Computed values

cubic AlN in Fm-3m, No. 225 by HSEsol => calculated band gap 5.97 eV; vs experimental value: AlN (phase not stated): band gap 6.2 eV (extrapolated to 0 K, Varshni fit)
hexagonal VSiC2 in P63mc, No. 186, on the lattice of ZrSiC2 by PBEsol => calculated band gap 0.00 eV